First-principles data

rhombohedral InGaZnO$_{4}$ (R3m) with Hf substituting for 25% of the Ga (3.1×10²¹ dopants per cm³) (crystal with separate Ga and Zn layers, neutral dopants in a periodic supercell, undoped r2SCAN lattice parameters, without SOC) was studied in HSE06 on r²SCAN geometries (remark: not checked against measurements), where its E$_{F}$ − E$_{C}$ (undoped host with the same number of electrons in jellium) equals 2.116 eV.